surface-bound MoOBr₄ on (001)-oriented, Mo/N-terminated beta-phase Mo₂N was studied in RPBE//rev-vdW-DF2 (remark: the same calculation in rev-vdW-DF2 missed its lab check on binding energies), where its harmonic free energy of adsorption at 10 Pa (200 °C) equals -2.93 eV, its harmonic free energy of adsorption at 10 Pa (300 °C) equals -2.64 eV and its harmonic free energy of adsorption at 10 Pa (400 °C) equals -2.36 eV.
MoOI₄(ads) on Mo(321) was studied in RPBE//rev-vdW-DF2 (remark: the same calculation in rev-vdW-DF2 missed its lab check on binding energies; some starts fell apart, so it may be short-lived), where its harmonic free energy of adsorption at 10 Pa (200 °C) equals -4.37 eV, its harmonic free energy of adsorption at 10 Pa (300 °C) equals -4.08 eV and its harmonic free energy of adsorption at 10 Pa (400 °C) equals -3.78 eV.
SiI3CH3 adsorbed on Si-terminated PtSi(011) (axes b < a < c) was studied in optB88-vdW//rev-vdW-DF2 (remark: the same calculation in rev-vdW-DF2 missed its lab check on binding energies), where its harmonic free energy of adsorption at 10 Pa (200 °C) equals 0.53 eV, its harmonic free energy of adsorption at 10 Pa (300 °C) equals 0.80 eV and its harmonic free energy of adsorption at 10 Pa (400 °C) equals 1.06 eV.
Within r2SCAN+rVV10//rev-vdW-DF2, Cl/γ-TiAl(110) (Al termination) (remark: the same calculation in rev-vdW-DF2 missed its lab check on binding energies; the slab's lower magnetic state isn't used) is found to have a harmonic free energy of adsorption at 10 Pa (200 °C) of -2.65 eV, a harmonic free energy of adsorption at 10 Pa (300 °C) of -2.45 eV and a harmonic free energy of adsorption at 10 Pa (400 °C) of -2.25 eV.
SiHF3 adsorbed on Rh(211) was studied in r2SCAN+rVV10//rev-vdW-DF2 (remark: the same calculation in rev-vdW-DF2 missed its lab check on binding energies; some starts fell apart, so it may be short-lived; the slab's lower magnetic state isn't used), where its harmonic free energy of adsorption at 10 Pa (200 °C) equals 0.72 eV, its harmonic free energy of adsorption at 10 Pa (300 °C) equals 0.94 eV and its harmonic free energy of adsorption at 10 Pa (400 °C) equals 1.15 eV.
cyclo[CH2CH2CH2CHCH] adsorbed on Mo/Si-terminated tetragonal MoSi2(110) was studied in rev-vdW-DF2 (remark: this method missed its lab check on binding energies), where its harmonic free energy of adsorption at 10 Pa (200 °C) equals 0.17 eV, its harmonic free energy of adsorption at 10 Pa (300 °C) equals 0.46 eV and its harmonic free energy of adsorption at 10 Pa (400 °C) equals 0.74 eV.
AlH₂Cl* on Al/Ir-terminated IrAl(110) was studied in optB88-vdW//rev-vdW-DF2 (remark: the same calculation in rev-vdW-DF2 missed its lab check on binding energies; a bond is so stretched that an adsorbate may be little more than its pieces), where its harmonic free energy of adsorption at 10 Pa (200 °C) equals -2.14 eV, its harmonic free energy of adsorption at 10 Pa (300 °C) equals -1.89 eV and its harmonic free energy of adsorption at 10 Pa (400 °C) equals -1.65 eV.
Within optB88-vdW//rev-vdW-DF2, surface-bound CH₃F on aluminum-terminated θ-CuAl₂(001) (remark: the same calculation in rev-vdW-DF2 missed its lab check on binding energies) is found to have a harmonic free energy of adsorption at 10 Pa (200 °C) of 0.73 eV, a harmonic free energy of adsorption at 10 Pa (300 °C) of 0.92 eV and a harmonic free energy of adsorption at 10 Pa (400 °C) of 1.12 eV.
Within optB88-vdW//rev-vdW-DF2, Al(CH3)2Cl adsorbed on Al/Ni-terminated NiAl(110) (remark: the same calculation in rev-vdW-DF2 missed its lab check on binding energies) is found to have a harmonic free energy of adsorption at 10 Pa (200 °C) of 0.11 eV, a harmonic free energy of adsorption at 10 Pa (300 °C) of 0.38 eV and a harmonic free energy of adsorption at 10 Pa (400 °C) of 0.64 eV.
Al(N(CH3)2)(C2H5)2 adsorbed on Al-terminated Al3Ti(110) was studied in optB88-vdW//rev-vdW-DF2 (remark: the same calculation in rev-vdW-DF2 missed its lab check on binding energies; some starts fell apart, so it may be short-lived), where its harmonic free energy of adsorption at 10 Pa (200 °C) equals -0.39 eV, its harmonic free energy of adsorption at 10 Pa (300 °C) equals -0.09 eV and its harmonic free energy of adsorption at 10 Pa (400 °C) equals 0.22 eV.
SiI₃OCH(CH₂N(CH₃)₂)(CH₃) on Ni/Si-terminated NiSi(111) was studied in rev-vdW-DF2 (remark: this method missed its lab check on binding energies), where its harmonic free energy of adsorption at 10 Pa (200 °C) equals -0.16 eV, its harmonic free energy of adsorption at 10 Pa (300 °C) equals 0.16 eV and its harmonic free energy of adsorption at 10 Pa (400 °C) equals 0.48 eV.
Within optB88-vdW//rev-vdW-DF2, AlH₃(N(CH₃)₃)(ads) on Ir(111) (remark: the same calculation in rev-vdW-DF2 missed its lab check on binding energies) is found to have a harmonic free energy of adsorption at 10 Pa (200 °C) of -2.92 eV, a harmonic free energy of adsorption at 10 Pa (300 °C) of -2.66 eV and a harmonic free energy of adsorption at 10 Pa (400 °C) of -2.40 eV.
adsorbed O₂ on Si-terminated C54-TiSi₂(111) was studied in rev-vdW-DF2 (remark: this method missed its lab check on binding energies; some starts fell apart, so it may be short-lived), where its harmonic free energy of adsorption at 10 Pa (200 °C) equals -1.29 eV, its harmonic free energy of adsorption at 10 Pa (300 °C) equals -1.05 eV and its harmonic free energy of adsorption at 10 Pa (400 °C) equals -0.81 eV.
Within r2SCAN+rVV10//rev-vdW-DF2, AlH2(Me-amd) adsorbed on Al-terminated RuAl(100) (Me-amd: N,N'-dimethylacetamidinate) (remark: the same calculation in rev-vdW-DF2 missed its lab check on binding energies) is found to have a harmonic free energy of adsorption at 10 Pa (200 °C) of -1.13 eV, a harmonic free energy of adsorption at 10 Pa (300 °C) of -0.81 eV and a harmonic free energy of adsorption at 10 Pa (400 °C) of -0.49 eV.
TaBr₄(ads) on nitrogen-terminated ε-TaN(101̄1) was studied in RPBE//rev-vdW-DF2 (remark: the same calculation in rev-vdW-DF2 missed its lab check on binding energies; some starts fell apart, so it may be short-lived), where its harmonic free energy of adsorption at 10 Pa (200 °C) equals -1.95 eV, its harmonic free energy of adsorption at 10 Pa (300 °C) equals -1.65 eV and its harmonic free energy of adsorption at 10 Pa (400 °C) equals -1.35 eV.
Within RPBE//rev-vdW-DF2, HF* on Al/Co-terminated CoAl(110) (remark: the same calculation in rev-vdW-DF2 missed its lab check on binding energies) is found to have a harmonic free energy of adsorption at 10 Pa (200 °C) of 0.82 eV, a harmonic free energy of adsorption at 10 Pa (300 °C) of 1.00 eV and a harmonic free energy of adsorption at 10 Pa (400 °C) of 1.19 eV.
Within r2SCAN+rVV10//rev-vdW-DF2, SiCl3OCH3 adsorbed on Si-terminated NbSi2(10-12) (remark: the same calculation in rev-vdW-DF2 missed its lab check on binding energies) is found to have a harmonic free energy of adsorption at 10 Pa (200 °C) of 0.79 eV, a harmonic free energy of adsorption at 10 Pa (300 °C) of 1.04 eV and a harmonic free energy of adsorption at 10 Pa (400 °C) of 1.29 eV.
Within r2SCAN+rVV10//rev-vdW-DF2, HN(CH3)2 adsorbed on Ru(0001) (remark: the same calculation in rev-vdW-DF2 missed its lab check on binding energies) is found to have a harmonic free energy of adsorption at 10 Pa (200 °C) of -0.32 eV, a harmonic free energy of adsorption at 10 Pa (300 °C) of -0.06 eV and a harmonic free energy of adsorption at 10 Pa (400 °C) of 0.19 eV.
CO2 adsorbed on W(110) was studied in rev-vdW-DF2 (remark: this method missed its lab check on binding energies), where its harmonic free energy of adsorption at 10 Pa (200 °C) equals -0.45 eV, its harmonic free energy of adsorption at 10 Pa (300 °C) equals -0.19 eV and its harmonic free energy of adsorption at 10 Pa (400 °C) equals 0.06 eV.
Within optB88-vdW//rev-vdW-DF2, SiH4 adsorbed on Co/Si-terminated CoSi(100) (remark: the same calculation in rev-vdW-DF2 missed its lab check on binding energies) is found to have a harmonic free energy of adsorption at 10 Pa (200 °C) of 0.18 eV, a harmonic free energy of adsorption at 10 Pa (300 °C) of 0.41 eV and a harmonic free energy of adsorption at 10 Pa (400 °C) of 0.64 eV.
Within optB88-vdW//rev-vdW-DF2, adsorbed cyclo[CH₂CH₂CH₂CH₂CH₂CH₂] on the Si-terminated Mo₅Si₃(110) surface (remark: the same calculation in rev-vdW-DF2 missed its lab check on binding energies) is found to have a harmonic free energy of adsorption at 10 Pa (200 °C) of 0.49 eV, a harmonic free energy of adsorption at 10 Pa (300 °C) of 0.71 eV and a harmonic free energy of adsorption at 10 Pa (400 °C) of 0.93 eV.
Within RPBE//rev-vdW-DF2, WOCl* on Si-terminated t-WSi₂(112) (remark: the same calculation in rev-vdW-DF2 missed its lab check on binding energies) is found to have a harmonic free energy of adsorption at 10 Pa (200 °C) of -3.49 eV, a harmonic free energy of adsorption at 10 Pa (300 °C) of -3.19 eV and a harmonic free energy of adsorption at 10 Pa (400 °C) of -2.89 eV.
CpH adsorbed on Si-terminated NiSi2(111) was studied in r2SCAN+rVV10//rev-vdW-DF2 (remark: the same calculation in rev-vdW-DF2 missed its lab check on binding energies), where its harmonic free energy of adsorption at 10 Pa (200 °C) equals -0.24 eV, its harmonic free energy of adsorption at 10 Pa (300 °C) equals 0.05 eV and its harmonic free energy of adsorption at 10 Pa (400 °C) equals 0.33 eV.
CH₃CN(ads) on Co(0001) was studied in r2SCAN+rVV10//rev-vdW-DF2 (remark: the same calculation in rev-vdW-DF2 missed its lab check on binding energies), where its harmonic free energy of adsorption at 10 Pa (200 °C) equals -0.71 eV, its harmonic free energy of adsorption at 10 Pa (300 °C) equals -0.45 eV and its harmonic free energy of adsorption at 10 Pa (400 °C) equals -0.20 eV.